Compound	Space group	Theory	Result
C15b Ni5Zr	-	DFT-r2SCAN	colour CIELAB (L*) 82; colour CIELAB (a*) 2; colour CIELAB (b*) 7; colour CIELAB (C*) 7
La2Sb	I4/mmm	r2SCAN+rVV10	absorption of a small sphere in water (400 to 700 nm) 18 μm²/μm³; absorption of a small sphere in water (700 to 1350 nm) 7.5 μm²/μm³
BaSeF	C2/m	r2SCAN+rVV10	hole mass (along b) 0.97 m_e; hole mass (at 5° from the normal to the bc plane) 8.9 m_e; hole mass (at 5° from c) 34 m_e
MgRu2Y2	P4/mbm	DFT-r2SCAN	field gradient Vzz (Ru) 5.62 ×10²¹ V/m²; field gradient's asymmetry (Ru) 0.93; quadrupole coupling size (Ru) 62.5 MHz; highest NQR line (Ru) 16.7 MHz
EuRu2Si2	I4/mmm	DFT-r2SCAN	site moments (Eu) 6.72 μB
Ba2O6SrW	P2_1/c	DFT-r2SCAN	distance to the next valence band 0.00 eV
AgCaCl6Cr	P-31c	DFT-HSE06	theoretical least direct gap 3.25 eV
Mo3W	Cm	DFT-r2SCAN	states at the Fermi level 0.47 per eV per atom
Ca4Pt3Ag	Pmm2	DFT-r2SCAN	states at Fermi level with spin-orbit coupling 0.27 per eV per atom
Cl5CsK2Pb	Immm	r2SCAN+rVV10	quadrupole coupling size (K) 2.07 MHz; highest NQR line (K) 1.08 MHz; field gradient Vzz (Pb) 4.64 ×10²¹ V/m²; field gradient's asymmetry (Pb) 0.14
C6Cr23	Fm-3m	DFT-r2SCAN	states at the Fermi level per eV per atom of its element (Cr 3d) 0.59; states at the Fermi level per eV per atom of its element (C 2p) 0.066
RhPtCu3	C2/m	DFT-r2SCAN	volume 12.9 Å³/atom